We ran DFT-r2SCAN on Cl on O's site in amorphous In-Ga-Zn oxide (In:Ga:Zn = 1:1:2) (charge +1, as a chloride ion, with Cl bonded to Zn at 2.53 Å, In at 2.68 Å, In at 2.71 Å) (remark: a learned potential made the glass) and found that its highest harmonic wavenumber of the defect's atoms, with the host held is 205 cm-1 and its Bader charge of that Cl is -0.66 e.
When chlorine substituting for oxygen in amorphous indium gallium oxide with In:Ga = 1:5 (charge +1, as a chloride ion, with Cl bonded to Ga at 2.35 Å, Ga at 2.43 Å, Ga at 2.47 Å) is calculated with DFT-r2SCAN (remark: a learned potential made the glass), the highest harmonic wavenumber of the defect's atoms, with the host held is 307 cm-1 and the Bader charge of that Cl is -0.66 e.